First-principles data

We ran DFT (PBEsol) on a neutral Xeᵢ center in VRb₂Br₆ (Fm3̄m) (36-atom supercell) and found that its DOS near EF (about ±0.4 eV) is 0.421 states/eV per atom, its spin polarization around the Fermi energy is 99.64 %, its total spin magnetic moment of the cell is 6 Bohr magnetons and its maximum spin magnetic moment on a single atom is 1.529 Bohr magnetons.
We ran DFT (r2SCAN) on a Pt_Co center in C15 Co₂Hf (Fd3̄m) (1 of 16 replaced) and found that its length of lattice vector a is 6.923 Å and its mean distance between the dopant and its 6 nearest neighbours is 2.531 Å.
We ran hybrid DFT (HSE06) on V4Cr3Ir (P4/mmm) and found that its DOS near EF (about ±0.4 eV) is 0.434 states/eV per atom.
We ran DFT (LDA) on a (110) slab of ordered AlP₀.₅As₀.₅ (I4̄2d) (9.8 Å thick) and found that its electron affinity is 4.8 eV.
We ran rMGGAC on Cd substituting for Li in LiNi2P2 (I4/mmm) (1 in 5) and found that its DOS near EF (about ±0.4 eV) is 0.474 states/eV per atom.
When MnCaF₆ (R3̄) is calculated with DFT (r2SCAN), the maximum spin magnetic moment on a single atom is 2.568 Bohr magnetons.
We ran DFT (PBEsol) on a Co_Fe center in KFeO₂ (potassium ferrite) (I4̄2d) (1 of 8 replaced) and found that its ΔE_sub is 1.3 eV.
When BiPd₄InSb₂ (Imm2) is calculated with DFT (PBEsol), the enthalpy of formation is -0.4 eV atom⁻¹.
We ran DFT (PBEsol) on a (110) slab of Cu₆Ag (Immm) (10.5 Å thick) and found that its surface energy is 1.5 J/m^2.
We ran hybrid DFT (HSE06) on the (100) surface of Gd2B3C2 (Cmmm) (8.5 Å film) and found that its computed bandgap energy is 0.0 eV.
When a Mo_Ge center (site 1 of 3) in IrGe₄ (P3₁21) (1 of 24 replaced) is calculated with MACE-MPA-0 (machine-learned potential), the ΔE_sub is 1.0 eV.
When a Se_S center (next to 1 Mg and 3 Zn) in ordered Mg₀.₂₅Zn₀.₇₅S₀.₅Te₀.₅ (Pm) (1 of 8 replaced) is calculated with hybrid DFT (HSE06), the ΔE_sub is 0.1 eV.
When an Al_V center in YVO₄ (yttrium orthovanadate) (I4₁/amd) (1 of 6 replaced) is calculated with DFT (PBEsol), the ΔE_sub is 4.7 eV.
When a Ta_Ti center in RhTi₂ (I4/mmm) (1 of 18 replaced) is calculated with MS-PBEl, the DOS near EF (about ±0.4 eV) is 0.556 states/eV per atom.
We ran DFT (LDA) on a Cl_C center (site 1 of 2) in graphite (carbon) (P6₃/mmc) (1 of 48 replaced) (remark: doubtful: the cell's symmetry or starting geometry may have kept it from a lower structure) and found that its ΔE_sub is 9.3 eV.
When a neutral O vacancy in a sheet of CaO4Cl2 (28-atom cell) is calculated with DFT (PBEsol) (remark: doubtful), the electron affinity is 2.0 eV.
When a (010) slab of Zn₂AuCa (about 10 Å thick, orientation given in the ordered crystal's axes, with magnesium in place of the outermost calcium) is calculated with DFT (r2SCAN) (remark: doubtful), the DOS near EF (about ±0.2 eV) is 0.464 states/eV per atom.
When a neutral V_Co center (next to 4 B, 4 Co and 7 Fe) in Co₃Fe₅B₄ (Cm) (36-atom supercell, elemental reference states) is calculated with PET-OMat-S (machine-learned potential), the ΔEf is 1.8 eV.
When a Sb_Sn center in BiSnCu (F4̄3m) (1 of 8 replaced) is calculated with hybrid DFT (HSE06), the computed ε(lowest unoccupied) − ε(highest occupied) is 0.000 eV.
We ran hybrid DFT (HSE06) on an O_F center (5-fold site) in K₂ZrF₆ (potassium hexafluorozirconate) (C2/c) (1 of 24 replaced) and found that its length of lattice vector a is 6.614 Å, its unit cell dimension b is 11.57 Å, its length of lattice vector c is 7.003 Å, its mean dopant–nearest-neighbour distance is 2.088 Å and its ΔV_atom/V_atom is 0.554 %.
We ran DFT (LDA) on a (110) slab of ordered Cd₀.₅Zn₀.₅S (Pmc2₁) (10.2 Å thick) (remark: doubtful: it includes the strain energy of another functional's geometry) and found that its surface energy is 0.5 J/m^2.
When Mo₂VTi₂ (R3̄m) is calculated with MACE-MPA-0 (machine-learned potential), the frequency of the lowest Γ-point optical mode (negative values denote imaginary frequencies) is 169.9 cm-1.
We ran hybrid DFT (HSE06) on a (100) slab of Cu₃Pd (I4/mmm) (5.5 Å thick) (remark: doubtful: the k-mesh, or the interpolation on it, may be too coarse) and found that its WF is 4.3 eV.
When a 2D form of As₂O₃ (arsenic trioxide) (C2) (1L nanosheet) is calculated with r²SCAN+D3(BJ), the cleavage energy is 0.2 J/m^2.